bare Ru(0001) vs. monoclinic ZrO₂(-111) hydroxylated to 4.5 nm⁻² bridging OH, initial uptake of bis(2,4-dimethylpentadienyl)ruthenium with no inhibitor, at 10 Pa precursor by transition-state theory on r2SCAN+rVV10 (no better than guessing on published processes) (remark: this method missed its lab check on sticking probabilities; first steps on ideal surfaces, not a film's selectivity; this approach missed its lab check on selectivity; uptake on Ru(0001) may be too high; uptake on ZrO2 may be too high) => log10 of the uptake rate on Ru(0001) over that on ZrO2 (150 °C) 9.6, log10 of the uptake rate on Ru(0001) over that on ZrO2 (250 °C) 8.8, log10 of the uptake rate on Ru(0001) over that on ZrO2 (350 °C) 8.2
amorphous mixed oxide of indium, gallium and zinc in the atomic proportions 1:3:6, Zn atom (bonded to 5 O at 1.93 to 2.39 Å), defect-free quenched configuration #1 by r²SCAN (remark: such values missed their lab check; a learned potential made the glass) => quadrupole coupling C_Q of ⁶⁷Zn 22.3 MHz, field-gradient asymmetry η 0.59